Simulation summary

CaSb(11-20) surface in R3m, rhombohedral, 7.2 Å film by r2SCAN => average nearest-neighbor distance ⟨d_NN⟩ 3.018 Å, film thickness t from the outermost nuclear positions 5.343 Å, minimum distance between any two atoms 2.906 Å
schreibersite (Fe2NiP), (110) surface plane, 12.5 Å film by r2SCAN => near-Fermi-level density of states (DOS, window half-width ≈ 0.2 eV) 0.596 states/eV per atom, spin polarization near the Fermi level -49.90 %, maximum local spin moment 2.985 Bohr magnetons